Simulation summary

Q: What does r2SCAN with semicore states give for an In atom (bonded to 6 O at 2.10 to 2.28 Å) in low-density amorphous InGaZnO4 (5.53 g/cm³) (pristine, quenched model 3) (remark: such values missed their lab check, which had only other elements; a learned potential made the glass)?
A: The ¹¹⁵In quadrupolar coupling constant C_Q is 78 MHz.